Simulation summary

- YScAg4 [P4/mmm]: r2SCAN K_0 90 GPa